{"formula": "AuO2", "sg": "Fd-3m", "case": "on the lattice of CuO2", "xc": "WC", "remark": "doubtful", "electronic density of states near the Fermi level (within about 0.4 eV) [states/eV per atom]": 0.937}
{"formula": "Ru5Ir", "sg": "R32", "case": "-1% uniaxial strain along [11-20]", "xc": "DFT-PBEsol", "mean atomic volume [Å3/atom]": 13.4}
{"formula": "ZrSnSe4", "sg": "P-4m2", "xc": "PW91", "electronic density of states near the Fermi level (within about 0.2 eV) [states/eV per atom]": 0.197}
{"formula": "EuSrSe2", "sg": "P4/mmm", "xc": "DFT-PBE", "lowest optical-branch frequency at the BZ center (negative for an imaginary mode) [cm⁻¹]": 63.12}